Simulation summary

| Formula | Space group | Method | E_form [eV per atom] | experiment |
|---|---|---|---|---|
| trigonal Hf₃TeSe₅ | P31m | r²SCAN+rVV10 | -1.4 | - |
| trigonal RbLi₅Nb₆O₁₂ | P3̄ | r²SCAN | -2.5 | - |
| hexagonal TiCo₆Ge₆ | P6/mmm | r²SCAN | -0.1 | - |
| cubic TiMo₂Al | F4̄3m | r²SCAN | -0.2 | - |
| PbHf2GeO8 | I-42m | r²SCAN | -2.6 | - |
| La2HfO5 | C2/c | HSE06 | -3.6 | - |
| orthorhombic Ti₂Ni₃Sb₃ | Imm2 | r²SCAN | -0.5 | - |
| Bi2TiO5 | Cmc21 | r²SCAN | -2.1 | - |
| rhombohedral Mg₃TeO₆ | R3 | r²SCAN | -2.3 | - |
| tetragonal CaBe₈N₆ | I4̄ | r²SCAN | -1.0 | - |
| rhombohedral Sr₂Mg₂ON₂ | R3̄m | r²SCAN | -1.5 | - |
| tetragonal BaMgSn | P4/nmm | PBEsol | -0.6 | - |
| tetragonal MgTaAl₂ | P4/mmm | r²SCAN | -0.1 | - |
| monoclinic Na₅Mg₁₀In₄GaTe₂₀ | P2₁ | r²SCAN+rVV10 | -0.9 | - |
| monoclinic Li₃Zn₄NbS₈ | P2 | r²SCAN | -1.1 | - |
| orthorhombic AlSi₂C₂N | Cmc2₁ | r²SCAN | -0.7 | - |
| monoclinic CsRb₁₁(OCN)₁₂ | C2 | r²SCANh | -1.1 | - |
| tetragonal Ca₂Zr₃Ge₄ | P4₁2₁2 | r²SCAN | -0.8 | - |
| orthorhombic SiC | Pnnm | HSE06 | -0.2 | SiC (phase not stated): formation enthalpy -0.338 eV/atom (298 K, marked uncertain) |
| monoclinic Hf₂Ti₉SbO₂₄ | P2 | HSEsol | -3.2 | - |
| InZr4N5 | I4/m | r²SCAN | -1.4 | - |
| orthorhombic NaSiB₆ | Cmce | r²SCAN+rVV10 | -0.1 | - |
| FeCoSb | F-43m | r²SCAN | 0.0 | - |
| tetragonal Fe₂TaAl | P4/mmm | r²SCAN | -0.3 | - |
| monoclinic BiMo₂O₆ | C2/c | r²SCAN | -1.9 | - |
| TiPd5Au4 | Cmmm | r²SCAN | -0.3 | - |
| Ba4GeO3 | P21/m | r²SCAN | -2.2 | - |
| Sr7ZnIr16O48 | Cm | r²SCAN | -1.3 | - |
| WC-type OsB | - | r²SCAN | -0.3 | - |
| beta-Ag2Te | P21/c | r²SCANh | -0.1 | formation enthalpy -36 kJ/mol (monoclinic, 298 K) |
| orthorhombic BiTi₁₁Ge₁₁TaO₄₈ | Amm2 | HSE06 | -2.4 | - |
| monoclinic CaUZr₂₂O₂₄N₁₆ | Pm | r²SCANh | -2.9 | - |